Relaxed structures from a DFT study of an N dangling bond (backed by two Si) near the interface of Si3N4 on Si(001)

They can include metastable forms and reference structures, such as a clean host or a free molecule. Learned potentials proposed many of the starting structures, and made any amorphous part.

A reaction's end (H19N72Si163, charge -1), relaxed in r2SCAN:
254
Lattice="11.5491 0 0 0 11.5491 0 0.5542 0.4135 28.1478" pbc="T T T"
Si 6.583 8.97 0.041
N 11.349 4.993 0.087
N 6.58 10.656 0.095
H 0.04 5.959 0.277
N 3.976 3.956 0.474
N 4.193 0.249 0.575
Si 9.766 0.431 0.799
Si 9.874 4.501 0.994
Si 9.729 8.466 0.968
Si 2.444 3.448 1.166
Si 5.603 3.873 1.156
Si 2.585 11.545 1.248
H 7.599 2.169 1.328
Si 2.825 7.737 1.337
Si 5.7 11.456 1.402
Si 5.225 7.879 1.559
Si 6.39 1.975 2.286
Si 9.95 2.336 2.258
Si 2.117 5.67 2.35
Si 9.755 6.368 2.363
Si 5.887 5.842 2.495
Si 9.638 10.194 2.493
Si 2.184 9.655 2.582
Si 2.334 1.808 2.752
Si 5.725 9.73 2.936
Si 0.172 6.051 3.7
Si 0.234 2.134 3.774
Si 7.871 6.039 3.779
Si 0.11 9.887 3.772
Si 8.094 2.137 3.856
Si 3.971 5.755 3.886
Si 4.316 1.911 3.967
Si 7.831 9.855 3.97
Si 3.851 9.753 4.236
Si 0.19 4.095 5.106
Si 0.166 7.924 5.14
Si 0.17 0.227 5.204
Si 7.929 4.085 5.165
Si 7.849 7.882 5.244
Si 7.887 0.247 5.299
Si 4.057 3.872 5.262
Si 3.953 7.698 5.308
Si 3.994 0.168 5.473
Si 2.083 4.028 6.545
Si 9.843 4.067 6.531
Si 9.822 0.166 6.628
Si 6 4.032 6.566
Si 2.025 7.841 6.61
Si 5.925 7.832 6.604
Si 9.809 7.859 6.556
Si 2.019 0.192 6.693
Si 5.981 0.169 6.705
Si 9.816 2.151 7.924
Si 9.823 5.953 7.948
Si 5.973 2.143 7.981
Si 2.039 2.153 7.978
Si 2.056 5.923 7.953
Si 5.958 5.927 7.965
Si 5.956 9.744 7.988
Si 2.064 9.759 7.98
Si 9.814 9.758 7.969
Si 7.907 2.148 9.317
Si 4.004 2.151 9.295
Si 7.885 5.946 9.311
Si 11.721 5.935 9.345
Si 4.002 5.956 9.291
Si 7.879 9.734 9.342
Si 4.009 9.76 9.318
Si 11.692 2.151 9.35
Si 11.722 9.732 9.366
Si 4.012 0.18 10.594
Si 7.889 0.181 10.602
Si 11.716 0.172 10.625
Si 3.995 4.066 10.682
Si 7.879 4.065 10.715
Si 11.717 4.06 10.745
Si 4.005 7.838 10.711
Si 7.87 7.814 10.743
Si 11.729 7.811 10.763
Si 5.946 0.22 11.92
Si 2.102 0.201 11.959
Si 5.912 4.083 12.043
Si 9.797 11.669 11.965
Si 2.11 4.077 12.101
Si 9.796 4.07 12.092
Si 2.117 7.825 12.137
Si 5.914 7.824 12.103
Si 9.793 7.779 12.113
Si 5.88 2.123 13.311
Si 9.804 2.056 13.266
Si 2.072 9.854 13.335
Si 5.973 9.868 13.276
Si 2.144 2.099 13.354
Si 9.793 9.756 13.355
Si 2.139 5.925 13.61
Si 5.879 5.909 13.562
Si 9.8 5.914 13.598
Si 7.851 2.017 14.526
Si 11.725 2.02 14.593
Si 4.045 10.02 14.575
Si 7.859 9.737 14.676
Si 11.706 9.778 14.715
Si 4.024 2.191 14.791
Si 7.808 5.842 14.922
Si 11.76 5.921 14.991
Si 4.025 5.923 15.119
Si 7.847 11.717 15.923
Si 4.12 8.22 15.977
Si 11.64 11.724 16.022
Si 4.012 0.279 16.127
Si 7.866 3.738 16.075
Si 11.718 3.787 16.097
Si 7.768 7.865 16.147
Si 11.841 7.977 16.245
Si 3.997 3.804 16.572
H 9.613 9.788 17.126
Si 9.68 0.677 17.284
Si 9.796 3.151 17.279
Si 9.741 8.299 17.301
Si 2.358 8.68 17.399
Si 6.027 11.7 17.388
Si 1.991 11.787 17.401
Si 5.908 8.53 17.468
Si 6.171 3.217 17.641
Si 1.81 3.309 17.732
N 6.073 10.132 18.184
N 2.111 10.248 18.262
N 6.281 1.55 18.453
N 1.629 1.64 18.483
N 2.772 7.437 18.553
N 5.659 7.377 18.745
H 6.383 6.665 18.805
N 9.809 3.998 18.867
N 6.653 4.337 18.939
N 1.343 4.529 18.937
H 11.586 7.184 18.906
H 6.809 10.097 18.901
N 4.023 5.102 19.433
Si 4.182 6.835 19.411
N 11.132 9.891 19.44
Si 9.926 11.155 19.398
Si 1.357 7.336 19.546
Si 9.822 8.712 19.604
Si 8.23 4.067 19.664
Si 11.336 4.25 19.752
Si 1.245 10.15 19.795
Si 0.783 1.366 20.051
N 8.744 10.073 20.108
N 10.67 0.868 20.226
Si 6.419 1.686 20.212
Si 5.374 4.303 20.186
Si 2.476 4.896 20.263
H 10.05 1.649 20.415
N 7.828 2.619 20.605
N 0.507 2.927 20.649
N 1.636 8.735 20.554
N 5.109 2.706 20.693
N 1.751 6.334 20.82
N 1.592 11.536 20.811
H 4.011 10.267 20.869
N 9.296 7.755 20.968
H 6.122 8.666 21.039
N 8.396 5.048 21.077
N 4.162 7.174 21.185
N 10.957 5.069 21.26
N 5.995 0.562 21.497
Si 2.586 7.728 21.535
H 6.524 5.793 21.607
Si 8.351 9.21 21.586
N 5.785 5.103 21.664
Si 9.599 6.15 21.673
N 6.625 9.221 21.731
N 3.097 4.373 21.808
N 3.994 10.398 21.883
Si 11.254 3.489 22.038
Si 8.303 3.588 21.986
Si 4.89 1.797 22.152
Si 4.289 5.705 22.218
Si 2.657 11.473 22.236
Si 5.708 10.575 22.294
N 3.175 1.576 22.355
N 9.789 2.778 22.364
H 11.605 8.766 22.485
Si 2.506 3.106 22.829
H 11.056 11.546 22.799
N 11.317 7.965 23.036
N 2.42 8.08 23.119
N 0.823 3.034 23.206
N 8.981 9.535 23.201
N 9.288 6.419 23.404
N 7.998 3.807 23.697
N 8.229 0.947 23.826
N 5.445 2.037 23.808
Si 9.829 8.083 23.82
N 2.102 10.838 23.809
N 10.903 11.513 23.806
Si 9.115 2.413 23.89
N 4.216 5.949 23.918
Si 1.111 7.429 23.933
N 6.061 10.829 24
N 1.357 5.785 24.083
Si 9.231 11.076 24.146
H 4.442 7.924 24.258
Si 2.676 9.248 24.324
Si 6.601 0.89 24.438
N 3.074 3.525 24.367
H 0.597 5.275 24.527
Si 8.395 5.327 24.472
N 4.311 8.832 24.695
Si 11.992 2.738 24.835
Si 2.822 5.199 24.75
Si 0.802 11.535 24.786
N 7.043 6.294 24.886
Si 5.492 5.644 25.027
N 10.284 2.514 25.055
Si 4.459 2.795 25.061
N 1.409 8.434 25.324
Si 5.575 9.773 25.291
N 1.304 1.482 25.53
N 10.108 8.391 25.542
N 5.205 4.145 25.78
N 8.783 10.811 25.792
N 11.952 4.077 25.892
N 9.134 4.891 25.993
N 6.61 1.039 26.183
Si 10.31 3.717 26.248
N 11.897 10.712 26.164
N 3.939 1.73 26.308
N 6.983 8.841 26.266
Si 11.672 9.033 26.271
Si 8.822 9.221 26.33
Si 6.775 7.082 26.448
N 2.797 5.342 26.487
N 4.772 10.597 26.518
N 5.197 6.522 26.576
Si 2.32 1.71 26.941
Si 5.067 0.648 27.006
H 4.068 10.06 27.007
Si 8.052 11.924 27.002
Si 4.426 5.07 27.076
Si 1.403 4.565 27.165
H 7.206 3.217 27.542
H 10.256 3.257 27.633
Si 8.548 5.11 27.644
N 7.86 6.657 27.661
N 9.219 1.22 27.758
N 2.046 3.17 27.936
N 7.159 4.17 27.891
Si 12.043 11.06 27.852
H 8.478 7.386 27.997
N 8.871 9.046 28.043
N 11.632 9.222 28.035
N 2.084 11.871 27.989
H 3.005 8.34 28.053

A reaction's end (H19N72Si163, charge -1), relaxed in r2SCAN:
254
Lattice="11.5491 0 0 0 11.5491 0 0.5542 0.4135 28.1478" pbc="T T T"
Si 6.589 8.985 0.042
N 11.361 4.984 0.102
N 6.598 10.682 0.123
H 0.05 5.952 0.285
N 3.981 3.946 0.48
N 4.195 0.255 0.578
H 7.649 2.492 0.734
Si 9.828 0.381 0.812
Si 9.855 4.509 0.968
Si 9.73 8.457 0.957
Si 5.627 3.827 1.134
Si 2.444 3.456 1.151
Si 2.588 11.528 1.231
H 8.042 2.108 1.288
Si 2.834 7.731 1.331
Si 5.687 11.459 1.419
Si 5.237 7.86 1.551
Si 9.936 2.342 2.242
Si 2.111 5.674 2.348
Si 9.742 6.363 2.355
Si 5.867 5.815 2.501
Si 9.654 10.171 2.502
Si 6.026 1.969 2.573
Si 2.184 9.646 2.576
Si 2.265 1.802 2.715
Si 5.732 9.708 2.926
Si 0.16 6.056 3.69
Si 0.196 2.13 3.794
Si 8.035 2.161 3.8
Si 7.854 6.05 3.772
Si 0.117 9.875 3.777
Si 3.959 5.791 3.888
Si 4.163 1.948 4.039
Si 7.835 9.849 3.965
Si 3.857 9.75 4.222
Si 0.179 4.104 5.104
Si 7.923 4.094 5.148
Si 0.165 7.918 5.144
Si 0.169 0.218 5.206
Si 7.848 7.883 5.246
Si 7.895 0.262 5.261
Si 4.042 3.939 5.296
Si 3.945 7.712 5.321
Si 4.006 0.143 5.489
Si 9.832 4.067 6.526
Si 9.817 0.174 6.619
Si 2.059 4.038 6.56
Si 6.007 4.042 6.572
Si 2.018 7.85 6.617
Si 5.926 7.84 6.605
Si 9.806 7.864 6.557
Si 2.016 0.202 6.694
Si 6.004 0.183 6.697
Si 9.812 2.155 7.922
Si 9.815 5.955 7.944
Si 2.035 2.159 7.985
Si 5.972 2.151 7.984
Si 2.054 5.935 7.962
Si 5.958 5.938 7.97
Si 2.064 9.768 7.981
Si 5.962 9.754 7.984
Si 9.806 9.765 7.965
Si 4.003 2.157 9.297
Si 7.906 2.154 9.318
Si 11.712 5.939 9.343
Si 4.002 5.96 9.295
Si 7.884 5.952 9.315
Si 7.879 9.741 9.345
Si 4.012 9.771 9.315
Si 11.686 2.155 9.353
Si 11.716 9.746 9.361
Si 4.01 0.187 10.596
Si 7.886 0.187 10.604
Si 11.712 0.179 10.629
Si 3.994 4.072 10.684
Si 7.877 4.07 10.717
Si 11.714 4.066 10.746
Si 4.008 7.847 10.709
Si 7.868 7.82 10.744
Si 11.726 7.819 10.755
Si 5.944 0.225 11.922
Si 2.099 0.207 11.959
Si 5.91 4.087 12.045
Si 9.793 11.675 11.968
Si 2.108 4.082 12.101
Si 9.794 4.075 12.094
Si 2.115 7.832 12.131
Si 5.913 7.829 12.105
Si 9.793 7.786 12.112
Si 5.877 2.128 13.313
Si 9.802 2.061 13.268
Si 2.07 9.859 13.333
Si 5.971 9.873 13.278
Si 2.142 2.104 13.355
Si 9.791 9.761 13.356
Si 2.138 5.931 13.607
Si 5.877 5.913 13.563
Si 9.799 5.92 13.597
Si 7.848 2.021 14.528
Si 11.724 2.024 14.594
Si 4.042 10.023 14.575
Si 7.857 9.74 14.676
Si 11.704 9.781 14.714
Si 4.021 2.194 14.792
Si 7.806 5.846 14.922
Si 11.76 5.925 14.99
Si 4.023 5.926 15.119
Si 7.846 11.72 15.922
Si 4.118 8.222 15.976
Si 11.638 11.727 16.022
Si 4.01 0.281 16.127
Si 7.864 3.741 16.076
Si 11.717 3.79 16.097
Si 7.767 7.867 16.146
Si 11.84 7.98 16.243
Si 3.994 3.806 16.575
H 9.614 9.791 17.119
Si 9.679 0.679 17.283
Si 9.796 3.153 17.279
Si 9.741 8.303 17.298
Si 2.357 8.681 17.399
Si 6.026 11.701 17.387
Si 1.988 11.788 17.401
Si 5.906 8.53 17.468
Si 6.169 3.219 17.642
Si 1.808 3.309 17.734
N 6.071 10.133 18.181
N 2.109 10.248 18.26
N 6.277 1.551 18.449
N 1.626 1.64 18.482
N 2.769 7.434 18.549
N 5.654 7.375 18.74
H 6.382 6.668 18.808
N 9.809 3.997 18.865
N 6.649 4.338 18.938
N 1.34 4.528 18.938
H 11.585 7.182 18.902
H 6.804 10.098 18.902
N 4.02 5.099 19.431
Si 4.179 6.832 19.41
N 11.131 9.89 19.435
Si 9.925 11.154 19.399
Si 1.355 7.333 19.545
Si 9.822 8.71 19.601
Si 8.228 4.065 19.662
Si 11.334 4.247 19.755
Si 1.243 10.15 19.795
Si 0.782 1.366 20.054
N 8.743 10.071 20.102
N 10.668 0.868 20.224
Si 6.417 1.684 20.212
Si 5.372 4.302 20.188
Si 2.474 4.893 20.266
H 10.048 1.645 20.427
N 7.827 2.617 20.6
N 1.634 8.734 20.55
N 5.108 2.705 20.693
N 0.509 2.925 20.653
N 1.75 6.333 20.819
N 1.591 11.534 20.81
H 4.007 10.269 20.864
N 9.294 7.75 20.96
H 6.117 8.657 21.035
N 8.394 5.047 21.072
N 4.161 7.173 21.182
N 10.955 5.068 21.26
N 5.99 0.557 21.49
Si 2.586 7.729 21.532
H 6.522 5.791 21.611
Si 8.349 9.204 21.58
N 5.781 5.104 21.664
Si 9.596 6.147 21.673
N 6.622 9.216 21.721
N 3.094 4.372 21.81
N 3.99 10.393 21.878
Si 11.253 3.488 22.043
Si 8.301 3.588 21.984
Si 4.889 1.793 22.153
Si 4.286 5.704 22.221
Si 2.657 11.471 22.237
Si 5.704 10.569 22.289
N 3.174 1.573 22.355
N 9.787 2.776 22.36
H 11.606 8.759 22.486
Si 2.505 3.103 22.835
H 11.063 11.54 22.797
N 11.317 7.954 23.03
N 2.419 8.076 23.117
N 0.821 3.034 23.214
N 8.984 9.528 23.189
N 9.284 6.414 23.401
N 7.991 3.806 23.688
N 8.229 0.94 23.809
N 5.45 2.031 23.805
Si 9.828 8.074 23.814
N 2.101 10.835 23.808
N 10.904 11.506 23.803
Si 9.106 2.412 23.885
N 4.212 5.952 23.919
Si 1.111 7.419 23.93
N 6.056 10.822 23.991
N 1.358 5.777 24.092
Si 9.229 11.07 24.134
H 4.436 7.923 24.278
Si 2.671 9.245 24.322
Si 6.606 0.879 24.433
N 3.083 3.521 24.368
H 0.599 5.271 24.543
Si 8.384 5.325 24.477
N 4.304 8.837 24.705
Si 11.977 2.737 24.842
Si 2.826 5.193 24.756
Si 0.799 11.532 24.786
N 7.034 6.309 24.87
Si 5.491 5.649 25.026
N 10.272 2.511 25.052
Si 4.475 2.797 25.059
N 1.406 8.427 25.319
Si 5.573 9.778 25.294
N 1.302 1.481 25.528
N 10.106 8.385 25.535
N 5.218 4.148 25.776
N 8.771 10.798 25.767
N 11.931 4.075 25.902
N 9.106 4.887 25.996
N 6.625 1.012 26.173
N 11.901 10.703 26.164
N 3.951 1.732 26.306
Si 10.28 3.716 26.25
N 6.977 8.851 26.271
Si 11.667 9.023 26.263
Si 8.819 9.216 26.32
Si 6.775 7.087 26.442
N 2.803 5.327 26.494
N 4.782 10.601 26.53
N 5.197 6.52 26.578
Si 2.33 1.706 26.93
Si 5.086 0.657 27.003
H 4.042 10.085 26.986
Si 8.072 11.92 26.994
Si 4.443 5.057 27.079
Si 1.398 4.557 27.164
H 10.224 3.222 27.623
N 7.861 6.655 27.637
N 9.336 1.088 27.718
Si 8.468 5.058 27.658
Si 12.07 11.034 27.849
N 2.043 3.158 27.934
H 8.516 7.359 27.946
N 7.216 4.043 28.006
H 3.004 8.335 28.05
N 8.874 9.054 28.036
N 11.64 9.202 28.03
N 2.107 11.855 27.968

A reaction's end (H19N72Si163, charge -1), relaxed in r2SCAN:
254
Lattice="11.5491 0 0 0 11.5491 0 0.5542 0.4135 28.1478" pbc="T T T"
N 11.333 4.964 0.139
Si 6.571 8.942 0.056
N 6.551 10.63 0.118
H 11.491 5.961 0.241
N 4.015 3.933 0.469
N 4.162 0.219 0.573
Si 9.727 0.451 0.807
Si 9.734 8.47 0.979
Si 2.46 3.465 1.149
Si 9.738 4.502 1.121
Si 5.644 3.81 1.177
Si 2.553 11.521 1.239
Si 2.817 7.725 1.326
Si 5.655 11.418 1.412
Si 5.212 7.83 1.553
H 8.286 4.266 2.076
Si 10.005 2.343 2.232
Si 2.125 5.663 2.338
Si 9.803 6.432 2.367
Si 6.034 1.931 2.546
Si 5.909 5.799 2.489
Si 9.631 10.207 2.49
Si 2.168 9.637 2.579
Si 2.284 1.806 2.709
Si 5.729 9.68 2.93
Si 8.068 2.165 3.703
Si 7.905 6.038 3.724
Si 0.193 6.066 3.692
Si 0.223 2.119 3.799
Si 0.102 9.878 3.773
Si 3.982 5.778 3.87
Si 4.182 1.937 4.033
Si 7.832 9.845 3.969
Si 3.85 9.735 4.219
Si 0.189 4.103 5.097
Si 7.946 4.082 5.089
Si 0.174 7.921 5.149
Si 0.178 0.212 5.209
Si 7.897 0.28 5.224
Si 7.852 7.864 5.232
Si 4.062 3.932 5.287
Si 3.959 7.698 5.318
Si 4.021 0.13 5.483
Si 2.072 4.03 6.548
Si 6.039 4.033 6.545
Si 9.832 4.057 6.507
Si 9.807 7.86 6.55
Si 9.811 0.174 6.602
Si 2.031 7.848 6.615
Si 5.939 7.843 6.601
Si 2.031 0.198 6.689
Si 6.022 0.181 6.686
Si 9.817 2.151 7.91
Si 9.819 5.947 7.929
Si 5.982 2.15 7.971
Si 2.047 2.155 7.979
Si 2.062 5.928 7.953
Si 5.973 5.93 7.952
Si 2.081 9.766 7.979
Si 5.972 9.755 7.979
Si 9.813 9.765 7.951
Si 4.014 2.156 9.29
Si 7.913 2.151 9.311
Si 11.692 2.151 9.343
Si 7.892 5.948 9.306
Si 11.717 5.931 9.332
Si 4.015 5.954 9.281
Si 7.889 9.739 9.339
Si 4.026 9.773 9.315
Si 11.723 9.746 9.35
Si 4.019 0.189 10.595
Si 7.893 0.185 10.6
Si 11.72 0.177 10.624
Si 4.001 4.07 10.679
Si 7.883 4.067 10.711
Si 11.719 4.061 10.739
Si 4.019 7.842 10.7
Si 7.875 7.817 10.737
Si 11.732 7.816 10.743
Si 5.952 0.224 11.921
Si 2.105 0.207 11.957
Si 5.917 4.085 12.041
Si 9.8 11.673 11.964
Si 2.113 4.08 12.096
Si 9.799 4.071 12.088
Si 2.122 7.83 12.121
Si 5.921 7.827 12.1
Si 9.8 7.784 12.105
Si 5.883 2.127 13.312
Si 9.807 2.06 13.266
Si 2.075 9.856 13.329
Si 5.977 9.871 13.275
Si 2.146 2.104 13.354
Si 9.797 9.759 13.352
Si 2.141 5.931 13.602
Si 5.883 5.912 13.56
Si 9.803 5.918 13.592
Si 7.854 2.021 14.529
Si 11.727 2.025 14.594
Si 4.047 10.021 14.572
Si 7.863 9.739 14.676
Si 11.708 9.78 14.713
Si 4.026 2.193 14.791
Si 7.812 5.846 14.921
Si 11.763 5.925 14.988
Si 4.027 5.926 15.116
Si 7.85 11.72 15.923
Si 4.12 8.222 15.976
Si 11.641 11.726 16.022
Si 4.013 0.28 16.127
Si 7.867 3.742 16.078
Si 11.718 3.792 16.099
Si 7.77 7.867 16.148
Si 11.839 7.98 16.246
Si 3.997 3.805 16.574
H 9.612 9.79 17.131
Si 9.682 0.679 17.287
Si 9.797 3.155 17.284
Si 9.74 8.302 17.309
Si 2.358 8.681 17.4
Si 6.029 11.702 17.389
Si 1.991 11.789 17.402
Si 5.907 8.53 17.469
Si 6.172 3.219 17.645
Si 1.809 3.311 17.734
N 6.074 10.133 18.183
N 2.109 10.248 18.262
N 1.627 1.641 18.483
N 6.281 1.551 18.455
N 2.771 7.435 18.551
N 5.656 7.378 18.746
H 6.383 6.67 18.813
N 9.808 4 18.871
N 6.652 4.338 18.945
N 1.34 4.528 18.94
H 11.586 7.182 18.903
H 6.806 10.098 18.905
N 4.021 5.1 19.436
Si 4.18 6.834 19.414
N 11.13 9.891 19.441
Si 9.926 11.155 19.404
Si 1.356 7.334 19.545
Si 9.82 8.714 19.616
Si 8.229 4.068 19.672
Si 11.333 4.25 19.76
Si 1.244 10.15 19.796
Si 0.783 1.368 20.053
N 8.746 10.077 20.122
N 10.67 0.869 20.229
Si 6.42 1.685 20.218
Si 5.372 4.303 20.192
Si 2.474 4.894 20.267
H 10.05 1.649 20.42
N 7.829 2.619 20.609
N 1.635 8.734 20.551
N 5.109 2.705 20.699
N 0.505 2.926 20.655
N 1.747 6.333 20.821
N 1.593 11.536 20.809
H 4.012 10.267 20.868
N 9.295 7.759 20.982
H 6.13 8.665 21.038
N 8.395 5.048 21.084
N 4.157 7.172 21.188
N 10.953 5.068 21.268
N 5.996 0.56 21.502
Si 2.581 7.727 21.536
H 6.519 5.793 21.616
Si 8.352 9.215 21.604
N 5.78 5.103 21.669
Si 9.596 6.151 21.686
N 6.626 9.219 21.735
N 3.092 4.372 21.811
N 3.994 10.397 21.881
Si 11.25 3.485 22.046
Si 8.302 3.587 21.994
Si 4.89 1.795 22.158
Si 4.283 5.702 22.223
Si 2.658 11.473 22.235
Si 5.706 10.572 22.297
N 3.174 1.575 22.357
N 9.785 2.772 22.374
H 11.598 8.778 22.511
Si 2.504 3.105 22.837
H 11.028 11.569 22.801
N 11.31 7.969 23.049
N 2.412 8.081 23.119
N 0.821 3.032 23.213
N 8.972 9.538 23.228
N 9.285 6.418 23.415
N 7.993 3.806 23.702
N 5.442 2.029 23.815
Si 9.821 8.081 23.835
N 2.103 10.838 23.806
N 10.896 11.519 23.81
N 8.226 0.943 23.853
Si 9.11 2.415 23.904
N 4.208 5.945 23.922
Si 1.107 7.427 23.938
N 6.059 10.82 24.003
N 1.353 5.784 24.091
H 4.439 7.916 24.245
Si 9.232 11.08 24.18
Si 2.674 9.246 24.324
Si 6.593 0.88 24.448
N 3.077 3.523 24.372
H 0.596 5.279 24.548
Si 8.39 5.324 24.485
N 4.31 8.822 24.686
Si 11.985 2.746 24.844
Si 2.814 5.195 24.765
Si 0.803 11.542 24.778
N 7.034 6.294 24.884
Si 5.486 5.638 25.026
N 10.279 2.519 25.067
Si 4.46 2.791 25.07
N 1.41 8.433 25.328
Si 5.568 9.763 25.292
N 1.297 1.486 25.532
N 10.103 8.396 25.554
N 5.216 4.138 25.787
N 8.809 10.829 25.85
N 11.953 4.087 25.896
N 9.123 4.898 26.003
N 11.894 10.713 26.146
N 6.583 1.006 26.19
N 3.925 1.724 26.313
Si 10.312 3.735 26.257
N 6.986 8.834 26.279
Si 11.67 9.036 26.269
Si 6.766 7.069 26.45
Si 8.822 9.219 26.359
N 2.794 5.332 26.499
N 4.747 10.578 26.514
N 5.186 6.514 26.573
Si 2.305 1.72 26.946
Si 5.039 0.63 27.002
H 4.05 10.031 27.002
Si 8.01 11.928 27.037
Si 4.424 5.058 27.077
Si 1.377 4.583 27.198
H 10.239 3.219 27.611
Si 8.562 5.069 27.682
N 7.791 6.588 27.69
Si 12.003 11.074 27.829
N 9.047 1.304 27.906
H 7.599 2.997 27.938
N 2.048 3.174 27.941
N 7.296 3.97 28.021
H 2.989 8.337 28.045
N 11.614 9.249 28.029
N 2.045 11.879 27.994
H 8.405 7.305 28.06
N 8.854 9.004 28.067
